DFT results

compound & space group & system & functional & remark & result \\
\hline
fluorinated α-Al2O3(1-102), with 8.2 terminal F and 8.2 bridging F per nm² & - & etch step *AlF3 + HCl(g) → *AlF3-Cl + H (on 1 O) (HCl splitting its H-Cl bond), 1.22 nm² cell & r2SCAN+rVV10 & not checked against measurements; a higher saddle may lie on the way; a lower path may exist; a surface atom is also pulled from its site; the saddle covers only a later part of the step; the surface is metastable, as it has a lower form & activation barrier (from the adsorbed state) 2.13 eV; transition-state energy (relative to the separated reactants) 1.83 eV; overall barrier (largest rise from any state to a later one) 2.13 eV \\
H/Si(110) surface, H-covered everywhere but the reaction site & - & reaction SnH4(g) → SnH3* + H* (dissociative adsorption) at two bonded surface atoms (bare Si and bare Si), 1.25 nm² cell & HSE06-D3(BJ)//r2SCAN+rVV10 with a CCSD(T) cluster correction & r2SCAN+rVV10 missed its lab check on barriers & activation barrier (from the adsorbed state) 0.14 eV; transition-state energy (relative to the separated reactants) -0.46 eV; reverse barrier 2.31 eV \\
Au adatom on free-standing h-BN monolayer with one 90°-rotated bond (Stone-Wales defect) & - & where it lands from above & r2SCAN+rVV10 & the atom heals the defect & Bader charge of Au -0.32 e; Hirshfeld moment of Au 0.55 μB; net spin moment 1 μB; shortest Au-B distance 2.18 Å \\
a vacancy of Zr in amorphous Ni50Zr50 & - & mean over sites & PBEsol on r2SCAN geometries & not checked against measurements; a learned potential made the glass; only 2 sites gave a value; sites were chosen for an easy hop of the host's atom & formation energy (against bulk Zr) 2.42 eV \\
the reaction C2H5* → CH3* + CH2* on Si-terminated TaSi2(10-12) & - & - & RPBE//rev-vdW-DF2 & - & activation barrier from the adsorbed reactant 1.82 eV \\
Al3Nb & I4/mmm & Si on Al's site, the 2b Al site, D022 structure & RPBE & not checked against measurements & formation energy relative to that of Si's most stable site (extreme Al-rich limit, where a native defect costs no energy) 0.03 eV; formation energy relative to that of Si's most stable site (extreme Nb-rich limit, where a native defect costs no energy) 0.03 eV; formation energy relative to that of Si's most stable site (chemical potentials midway between their two extremes) 0.03 eV \\
HfO₂ in the tetragonal P42/nmc structure with Sr replacing 6.25% of the cations, charge-balanced by vacancies on 3.12% of the O sites & - & clamped to the polar phase's (001) plane at 0% biaxial strain, in its own lowest orientation, one quasi-random Hf30Sr2O62 cell & r²SCAN & not checked against measurements; the tetragonal cell is distorted, and is tetragonal only on average & shortest edge of the pseudocubic cell 5.036 Å; middle edge of the pseudocubic cell 5.109 Å; longest edge of the pseudocubic cell 5.274 Å \\
cleavage of the Si–O bond by aqueous H₂F₃⁻ in the SiF₃-OSiH₃ cluster model of SiO₂ & - & 3 further explicit waters, etchant at 1 mol/L, associative path & r2SCAN-D4/SMD//B3LYP-D4 & this method missed its lab check & Gibbs energy of the fourth transition state relative to the separated reactants (Si-O breaks, 25 °C) -20.4 kJ/mol; Gibbs energy of the product complex relative to the separated reactants (25 °C) -44.8 kJ/mol \\
loss of one I atom from adsorbed SiClI to the surface, forming SiCl* and I*, on Si-terminated WSi₂(112) in the tetragonal phase & - & - & optB88-vdW//rev-vdW-DF2 & the same calculation in rev-vdW-DF2 missed its lab check; the saddle is mainly another motion than the bond's breaking & activation barrier from the adsorbed reactant 0.09 eV \\
CH₃NC(CH₂)NCH₃ on Si-terminated CoSi₂(111) with 16.1 preadsorbed Si atoms per nm² & - & 1.12 nm² cell & rev-vdW-DF2 & - & shortest bond from adsorbate C to surface Si 2.03 Å; shortest bond from adsorbate N to surface Si 1.81 Å; C-C bond length within the adsorbate 1.46 Å; longest C-N bond length within the adsorbate 1.48 Å \\
low-density amorphous InGaZnO₄ (5.53 g/cm³) & - & Zn atom (bonded to 4 O at 1.88 to 2.02 Å), defect-free, quenched sample 4 & r2SCAN with semicore states & such values missed their lab check; a learned potential made the glass & quadrupole coupling C_Q of ⁶⁷Zn -20.3 MHz \\
gas-phase reaction Si(CH3)2(N(CH3)2)2 + Si(O)(OSiH3)3 → Si(CH3)2(N(CH3)2)(N(CH2)(CH3)) + Si(OH)(OSiH3)3 & - & second reactant: a molecular model of a non-bridging oxygen, which is an Si-O radical; surface modeled: silica & ωB97X-D3(BJ) & - & O-H distance (new bond in the second product) 0.96 Å; O-H Mayer bond order (new bond in the second product) 0.93; Hirshfeld charge on the O at the reaction site in the second product -0.31 e \\
excess Rb atom in non-crystalline Al₂O₃ & - & Fermi level at mid-gap & DD-PBE0 on r2SCAN geometries & not checked against measurements; a learned potential made the glass & most stable charge state 1 e \\
adsorbed RhF₃ on Al/Rh-terminated RhAl(110) & - & - & rev-vdW-DF2 & some starts fell apart, so it may be short-lived & zero-point energy change on adsorption 0.04 eV; net Bader charge on the adsorbate -1.38 e; work function change on adsorption (one adsorbate per 1.01 nm²) 1.13 eV; highest harmonic wavenumber of the adsorbate 585 cm-1 \\
HF-assisted Si-Ge hydrolysis step in aqueous etching of SiGe (modeled by the Si(GeH₃)(OH)₂-GeH₃ cluster) & - & 3 further explicit waters, etchant at 1 mol/L, direct path with no adduct & B3LYP-D4/C-PCM & this method missed its lab check; ωB97M-V's barriers for Ge and SiGe are far above those from measured etch rates & Gibbs energy rise at 25 °C (between the two points that set ωB97M-V's barrier) 92.0 kJ/mol \\
fluorinated bixbyite Y2O3(111), with 3.1 bridging F per nm² & - & surface O atom (bonded to 3 Y; 0.5 Å below the surface's top heavy atom; one of 9 alike) & r2SCAN+rVV10 & - & shortest bond length O-Y 2.20 Å; longest bond length O-Y 2.22 Å \\